DFT results

Task: estimate the PBEsol result for Zn3SeTe2 (Imm2).
Answer: lowest zone-center optical phonon frequency (negative if imaginary) 53.54 cm⁻¹

Q: What does HSE06 give for BeZnGe2As4 (I-4, #82)?
A: The ΔEf is -0.24 eV atom⁻¹.